Calculations on Nb3TaBC3 [Cm, #8] with r2SCAN meta-GGA yield a ΔHf of -0.23 eV atom⁻¹.
Calculations on Ag2TlBiI4Br2 [P1] with r2SCAN meta-GGA yield a ΔHf of -0.67 eV atom⁻¹.
Calculations on SnAuSb2 [Cmmm, #65] with DFT-LDA yield a ΔHf of -0.06 eV atom⁻¹.
Calculations on K3TaS2Se2 [Fmm2] with r2SCAN meta-GGA yield a ΔHf of -1.41 eV atom⁻¹.
With AM05, we obtain for In2Au2MgNa [P-3m1, #164] (remark: doubtful: it includes the strain energy of another functional's geometry) a ΔHf of -0.31 eV atom⁻¹.
With DFT (PBEsol), we obtain for Mg3AsCl3 [Pm-3m] a ΔHf of -1.40 eV atom⁻¹.
With HSE06 hybrid DFT, we obtain for Ti2PbSrO6 [Pmm2, #25] a ΔHf of -2.87 eV atom⁻¹.
With HSE06+D3(BJ), we obtain for TiZrHfSe6 [P312, #149] a ΔHf of -1.44 eV atom⁻¹.
Calculations on TaMg2O3 [C2/m, #12] with DFT (PBEsol) (remark: doubtful: it relaxed to a cell whose proportions differ from the given one's by over 8%) yield a ΔHf of -2.06 eV atom⁻¹.
With MACE-MPA-0 (machine-learned potential), we obtain for NiNb2 [P63/mmc, #194] a ΔHf of -0.07 eV atom⁻¹.
With r2SCAN meta-GGA, we obtain for ordered Ta0.5Nb0.5Mo [C2/m, #12] a ΔHf of -0.09 eV atom⁻¹.
With r2SCAN+rVV10, we obtain for YHBr2 [P63/mmc, #194] a ΔHf of -1.92 eV atom⁻¹.
Calculations on InScLuMg [F-43m, #216] with HSE06 hybrid DFT yield a ΔHf of -0.33 eV atom⁻¹.
Calculations on CoTa8Si3 [P422, #89] with SevenNet-l3i5 (machine-learned potential) yield a ΔHf of -0.49 eV atom⁻¹.
With HSE06 hybrid DFT, we obtain for Pd4Au [Immm] a ΔHf of -0.05 eV atom⁻¹.
With r2SCAN meta-GGA, we obtain for Ru2Ti2C3N [Cmmm, #65] a ΔHf of -0.27 eV atom⁻¹.